compound & space group & case & method & remark & result \\
\hline
the aqueous cleavage of the Si-Ge bond of Si(GeH3)(OH)2-GeH3 (a cluster model of SiGe) by water (helped by ethylenediamine) & - & 3 further explicit waters, etchant at 1 mol/L, associative path & PBE0-D3(BJ)/SMD//B3LYP-D4 & this method missed its lab check; in ωB97M-V/SMD it lies below a neighboring minimum, so is no barrier from that side & Gibbs energy of the second transition state relative to the separated reactants (Si-Ge breaks and H transfer, 25 °C) 26.1 kJ/mol \\
L10 PtCd & - & - & LAK & not checked against measurements & Fermi surface area summed over both spins 27.1 Å⁻²; mean Fermi velocity 12.5 ×10⁵ m/s; density of states at the Fermi level 0.256 states/(eV atom) \\
pristine Pd(111) surface & - & etch step CH3Cl(g) → CH3 (on 1 Pd) + Cl (on 3 Pd) (CH3Cl breaking its C-Cl bond), 1.05 nm² surface cell & RPBE//r2SCAN+rVV10 & not checked against measurements; its electronic state is in doubt & activation barrier (from the adsorbed state) 1.04 eV; transition-state energy (relative to the separated reactants) 1.20 eV; reverse barrier 1.49 eV; overall barrier (largest rise from any state to a later one) 1.20 eV \\
amorphous HfO2 with 6.7 OH per nm² & - & methoxo(methyl)bis(methylcyclopentadienyl)hafnium adsorbed on a full inhibitor layer of acetylacetone (enol) (bound by Hacac + OH* → C5H7O2* + H2O; 3.3 per nm²), 1.19 nm² cell, gas at 10 Pa & transition-state theory on rev-vdW-DF2//r2SCAN+rVV10 & not checked against measurements; one patch of a glass that a learned potential made; with estimated vibrations & log10 of the equilibrium fractional coverage by the intact molecule, ignoring reactions (250 °C) -9.3 \\
pristine Co(0001) & - & reaction Ru(tmm)(CO)3 → C7H5O3Ru* + H* (by C-H scission; Ru(tmm)(CO)3 = tricarbonyl(trimethylenemethane)ruthenium) at a full inhibitor layer of acetic acid (bound by AcOH → C2H3O2* + ½ H2; 6.8 per nm²), less one molecule per cell,, 1.47 nm² surface unit cell, gas-phase pressure of 10 Pa & transition-state theory on optB88-vdW//r2SCAN+rVV10 & not checked against measurements; an unconfirmed saddle; assumes that the H is carried off; the inhibitors move aside, over an unknown barrier; the top may be a constrained point on the way into the layer; with estimated vibrations & log10 of the net rate per site in s⁻¹, ignoring competing reactions (150 °C) -11.0; log10 of the net rate per site in s⁻¹, ignoring competing reactions (250 °C) -9.2; log10 of the net rate per site in s⁻¹, ignoring competing reactions (350 °C) -7.9 \\
reaction of the H$_{2}$PO$_{4}$⁻ anion with Si(OSiH$_{3}$)$_{3}$–OH (model compound for SiO$_{2}$) that cleaves the Si–O linkage in water & - & explicit solvation by 3 further H2O, 1 mol dm⁻³ etchant, by an associative mechanism & LC-ωPBE-D3(BJ)/SMD//B3LYP-D4 & this method missed its lab check & Gibbs energy barrier at 25 °C (largest rise from the reactants or any minimum reached first) 46.7 kJ/mol; log10 of the Eyring rate per bond in s⁻¹ (25 °C, 1 mol/L of etchant) 4.6 \\
Ta6Ga5 & P63/mmc & r2SCAN structure & r2SCAN + Boltzmann transport with a constant relaxation time & this method missed its lab check on Hall coefficients for a constant mean free path & ordinary weak-field Hall coefficient at 295 K (negative if electron-like) (field along a) 9.65 ×10⁻¹⁰ m³/C; ordinary weak-field Hall coefficient at 295 K (negative if electron-like) (field along c) 6.56 ×10⁻¹⁰ m³/C; ordinary weak-field Hall coefficient at 295 K (negative if electron-like) (averaged over directions) 8.62 ×10⁻¹⁰ m³/C \\
InGaZnO$_{4}$ (amorphous, low density, 5.53 g/cm³) & - & O atom (bonded to 2 Ga and 1 Zn at 1.83 to 1.95 Å), quenched sample no. 5, free of defects & r2SCAN with semicore states & such values missed their lab check; a learned potential made the glass & quadrupole coupling C_Q of ¹⁷O 4.93 MHz \\
N on O's site in a stack of orthorhombic Hf0.5Zr0.5O2 between TiN(111) electrodes with 5.6 more O per nm² & - & 1.5 Å from the electrode's outer plane at interface 1, at a site bonded to 2 Hf + 3 Ti, 6.3×10¹³ per cm² & GGA-PBEsol & one site in one model; not checked against measurements & formation energy at the electrode's Fermi level (against N2 molecules and O2 molecules) 1.64 eV \\
B2 PdCu & Pm-3m & - & RPBE + Boltzmann transport & the same calculation in r2SCAN missed its lab check & phonon-limited resistivity at 295 K 4.45 μΩ cm; phonon-limited resistivity at 373 K 5.35 μΩ cm; phonon-limited resistivity at 673 K 8.34 μΩ cm \\
unsupported defect-free hexagonal BL SiO$_{2}$ carrying a single helium atom & - & - & transition-state theory on RPBE-D3(0) on r2SCAN+rVV10 geometries & not checked against measurements; rough, by a factor of ten or more; no tunnelling & log10 of the rate of crossing the barrier through the sheet in s⁻¹ (per opening, from the gas at 1 bar, 25 °C) 5.1; log10 of the rate of crossing the barrier through the sheet in s⁻¹ (per opening, from the gas at 1 bar, 400 °C) 6.4 \\
H-covered Si(001)-2×1, calculated in a cell of four dimers & - & reaction H* + H* → H2(g) (recombinative desorption) at neighbouring atoms of two dimers in one row (Si-H and Si-H), 1.18 nm² surface cell & transition-state theory on HSE06-D3(BJ)//r2SCAN+rVV10 & r2SCAN+rVV10 missed its lab check on barriers & log10 of the rate constant of crossing the barrier in s⁻¹ (400 °C) -3.0; log10 of the rate constant of crossing the barrier in s⁻¹ (600 °C) 1.0; log10 of the rate constant of crossing the barrier in s⁻¹ (800 °C) 3.4; log10 of the rate constant of crossing the barrier in s⁻¹ (1000 °C) 5.1 \\
SiMe3Cl adsorbed on β-Si3N4(0001) with 6.0 NH2 and 6.0 NH per nm² & - & associative (non-dissociative) adsorption at 0.67 nm⁻² & r2SCAN+rVV10 & - & shortest nonbonded distance from adsorbate Cl to surface H 2.66 Å; largest change in Si-Cl bond length on adsorption 0.020 Å \\
amorphous SiO$_{2}$ surface with an OH density of 4.1 nm⁻² & - & reaction O-[C3H9Si]* + MoO2Cl2 → O-MoOCl2(O[C3H9Si])* at a full inhibitor layer of (diethylamino)trimethylsilane (bound by SiMe3(NEt2) + H* → SiC3H9* + C4H11N; 2.8 per nm²), 1.45 nm² surface unit cell, gas-phase pressure of 10 Pa & transition-state theory on ωB97M-V//r2SCAN+rVV10 & not checked against measurements; one patch of a glass that a learned potential made; the slab has a lower form; with estimated vibrations & log10 of the rate constant of the reaction from the adsorbed state in s⁻¹ (400 °C) 0.9 \\
wz-Al$_{0.67}$Sc$_{0.33}$N with a cation-site Gd concentration of 12.5% & - & cell and ions relaxed to zero stress, single Al$_{26}$Sc$_{16}$Gd$_{6}$N$_{48}$ SQS cell & DFT-LDA & not checked against measurements & lattice constant a 3.348 Å; lattice constant c 4.950 Å \\
PdSi & Pnma & no deviation from stoichiometry & PBEsol + transition-state theory with r2SCAN vibrations & the same calculation in r2SCAN missed its lab check on diffusion in compounds; a lower path may exist & Arrhenius activation energy at 300 °C of the net-transport (not tracer) diffusivity of whole formula units (along b) 2.53 eV; log10 of the net-transport (not tracer) diffusivity of whole formula units in cm²/s at 100 °C (along b) -35.5; log10 of the net-transport (not tracer) diffusivity of whole formula units in cm²/s at 300 °C (along b) -23.6; log10 of the net-transport (not tracer) diffusivity of whole formula units in cm²/s at 400 °C (along b) -20.3 \\